bare silicon (001) wafer surface, 2×1 reconstructed, reaction GeH2(g) → GeH2* (addition to dangling bonds; the Ge atom bridges the two sites) at neighbouring atoms of two dimers in one row (bare Si and bare Si), lateral cell area of 2.36 nm²; r²SCAN+rVV10 (remark: a state with two lone dangling bonds may have a lower, spin-polarized form); ZPE correction to the reaction energy, separated reactants → product 0.15 eV
H-terminated Si0.5Ge0.5(001)-(2×1) apart from the reaction site, pseudomorphically strained to Si (−2.0%), reaction Cl* + H* → HCl(g) (recombinative desorption) at neighbouring atoms of two dimers in one row (Ge-Cl and Ge-H), lateral cell area of 2.36 nm²; r²SCAN+rVV10 (remark: a state with two lone dangling bonds may have a lower, spin-polarized form; one random arrangement of the alloy); zero-point energy correction to the reaction energy to the separated products -0.06 eV